Calculated properties

r2SCAN+rVV10 run on fluorosilicate glass (SiOF) with 7 atomic percent fluorine (model composition Si36F8O68), reaction Si-F + H2O → Si-OH + HF of one molecule with one Si-F bond, at one 1.59 Å bond picked for a low transition state, with the attacked Si bonded to 1 F and 3 O, and the leaving F to 1 Si, with the molecule beside it, before it reacts (remark: the glass is a bond-switching model) finished: distance from the attacked Si to the leaving F = 1.59 Å, distance from the attacked Si to the molecule's O = 3.63 Å, distance from the molecule's O to the transferred H = 0.97 Å, distance from the leaving F to the transferred H = 2.69 Å